At the r²SCAN level, Bi2Se3 (P31c) (+2% biaxial strain in the (10-10) plane, other dimensions held) (remark: doubtful) shows a hole conductivity effective mass (directional harmonic mean) of 1.232 m_e. When unstrained Bi2Se3 (R-3m) is measured, the hole mass is 0.12 m_e.
According to LDA, AsSeBr (P3m1) has a hole conductivity effective mass (directional harmonic mean) of 0.670 m_e and a median ħω of optical transitions of 3.176 eV.
At the r²SCAN+rVV10 level, Sc2InGa2N5 (I4mm, no. 107) shows a hole conductivity effective mass (directional harmonic mean) of 0.670 m_e.
According to optB86b-vdW, CO2 (Cmce) (at 0.5 GPa) has a hole conductivity effective mass (directional harmonic mean) of 2.711 m_e.